- Ge1 In2 Sc2 Se8 Sn1 (C222, orthorhombic): PBE (remark: doubtful: it includes the strain energy of another functional's geometry) formation energy referenced to the I-4m2 phases of GeScInSe4 and SnScInSe4 -1.475 meV per atom